{"formula": "SiO2(101) (α-cristobalite, 4.9 single silanols/nm²)", "case": "reaction O-H* + SnBr4 → O-SnBr3* + HBr (first ligand exchange), slab area 1.63 nm² per cell", "xc": "HSE06-D3(BJ)//r2SCAN+rVV10 with a ωB97M-V cluster correction", "remark": "r2SCAN+rVV10 missed its lab check on barriers", "barrier height ΔE‡ referenced to the adsorbed reactant state [eV]": 0.97, "barrier height measured from the separated reactants [eV]": 0.24, "Ea,rev (from adsorbed products) [eV]": 0.41, "overall kinetic barrier (largest E_later − E_earlier over all pairs of states, counting desorption) [eV]": 1.04}